DFT results

Formula	Case	Method	Remark	log10 of the forward rate constant from the adsorbed state (s⁻¹) at 400 °C
amorphous SiO₂ with 4.1 OH/nm²	reaction [C2H5O]* + MoO2Cl2 → Cl* + [C2H5O]MoO2Cl at a full inhibitor layer of ethanol (bound by EtOH + OH* → C2H5O* + H2O; 3.4 per nm²), less one molecule per cell,, 1.45 nm² slab cell, gas phase at 10 Pa	transition-state theory on rev-vdW-DF2//r²SCAN+rVV10	not checked against measurements; one patch of a glass that a learned potential made; the slab has a lower form; with estimated vibrations	3.7